DFT results

Compound, System, Theory, Remark, Result
"Be-substituted GaAlAs2 (P-4m2, 12.5% of the Ga sublattice, dopant concentration 1.4×10²¹ cm⁻³)", "ordered alloy host at its undoped r2SCAN lattice constants, with a periodic neutral impurity array", r2SCAN, not checked against measurements, average linear lattice expansion if the cell were free to relax -0.525 %; eigenstrain along the c axis -0.468 %; lattice strain perpendicular to the c axis upon cell relaxation -0.554 %; (Δa/a)/N_dopant -3.84 Å^3; computed bandgap shift caused solely by the dopants' lattice strain 0.049 eV
F-43m phase of BP with S-for-P substitution at 6.25% of the P positions (doping level 2.7×10²¹ cm⁻³), "neutral dopants in a periodic supercell, undoped r2SCAN lattice parameters", r2SCAN, not checked against measurements, average linear lattice expansion if the cell were free to relax -0.047 %; (Δa/a)/N_dopant -0.18 Å^3; computed bandgap shift caused solely by the dopants' lattice strain -0.002 eV